| Compound | Case | Method | Minimum W-Rh distance between adsorbate W and surface Rh [Å] | Minimum F-Rh distance between adsorbate F and surface Rh [Å] | Largest-magnitude change in W-F bond length on adsorption (signed) [Å] |
|---|---|---|---|---|---|
| WF₆(ads) on clean Rh(111) | associative (non-dissociative) adsorption at 1.01 nm⁻² | r2SCAN+rVV10 | 2.35 | 2.07 | 0.236 |